DFT results

We ran rev-vdW-DF2 on Al(CH$_{3}$)Br* on Mo(111) and found that its shortest interfacial Al–Mo bond, adsorbate Al to surface Mo is 2.65 Å, its shortest interfacial Br–Mo bond, adsorbate Br to surface Mo is 2.63 Å, its shortest interfacial C–Mo bond, adsorbate C to surface Mo is 2.28 Å, its r(Al–Br) within the adsorbate is 2.56 Å, its r(Al–C) within the adsorbate is 2.19 Å and its r$_{max}$(C–H), adsorbate-internal bonds is 1.12 Å.